Calculations on the reaction N-H* + MoO2Cl2 → N-MoO2Cl* + HCl at a full inhibitor layer of 1,2,4-triazole (bound by triazole + NH2* → C2H2N3* + NH3; 3.4 per nm²) on a-Si3N4 with 4.3 NH2/nm² and 4.3 NH/nm² (1.16 nm² cell) with rev-vdW-DF2//r²SCAN+rVV10 (remark: not checked against measurements; its edge-sharing tetrahedra may be unusually reactive; one patch of a glass that a learned potential made; other bonds change too; the slab has a lower form) yield an E(adsorbed products) − E(separated reactants) of -0.02 eV and an energy of the separated products relative to the separated reactants of 0.75 eV. Calculations on H loss from cyclo[C(CH2CH2)CH(O)CHCHCHCH]* to the surface, giving cyclo[C(CHCH2)CH(O)CHCHCHCH]* + H*, on Ru(10-15) with r²SCAN+rVV10//rev-vdW-DF2 (remark: the same calculation in rev-vdW-DF2 missed its lab check) yield an Ea from the adsorbed reactant of 0.33 eV. With r²SCAN+rVV10, we obtain for polar orthorhombic (Pca21) ZrO2 with N on 3.12% of the anion sites and H on 3.12% of the anion sites (stress-free, Zr32O60N2H2 cell) a mass density ρ of 5.971 g cm⁻³ and an effective polar phonon frequency of 317 1/cm. Calculations on magnesium replacing aluminum paired with a vacancy of nitrogen at the 180-degree domain wall on (10-10) in wurtzite AlN (the zigzag inversion boundary IDB*, charge +2, defect at (0.333, 0.667, 0) and (-0.333, 0.333, 0) of the non-polar parent's cell, one defect per 93 Å² of wall) with r²SCAN+rVV10 yield a shortest Mg bond length at the most stable site at the domain wall of 1.94 angstrom, a Mg Bader charge at the energetically favoured wall site of 1.66 e, a minimum Mg bond length in the lower-energy domain of 1.94 angstrom and a Bader atomic charge of Mg in the domain where it is most stable of 1.66 e. With r²SCAN on r²SCAN+rVV10 geometries, we obtain for the 180° domain wall on (11-20) in wurtzite Al0.750Y0.250N (the armchair inversion boundary, one random arrangement of 240 sites) (remark: not checked against measurements; the path didn't fully converge) an average Peierls-type barrier for one-step motion of a flat domain wall of 179 mJ/m². Calculations on the gas-phase dissociation SeCl⁻ → Se⁻ + Cl with ωB97M-V//ωB97X-D3(BJ) (remark: not checked against measurements) yield a ΔE_diss(0 K) of 3.13 eV. With PBE0-D3(BJ)//ωB97X-D3(BJ) (ωB97X-V for some structures), we obtain for the gas-phase reaction MoOCl4 + Si(OH)(CH3)(OSiH3)2 → Mo(OSi(CH3)(OSiH3)2)(OH)Cl4 (second reactant: a molecular model of a silanol beside a methyl; surface modeled: a low-k organosilicate) (remark: not checked against measurements) an activation enthalpy ΔH‡ at 298 K for the singlet pathway from isolated reactants of 77.6 kJ/mol. With ωB97M-V//r²SCAN+rVV10, we obtain for H2O adsorbed on α-cristobalite SiO2(101) with 2.4 –OSi(CH3)3 and 2.4 –OH per nm² (coverage 0.61 per nm², intact) (remark: not checked against measurements; one of several forms of this termination) a ΔE_ads (negative means binding) of -0.75 eV.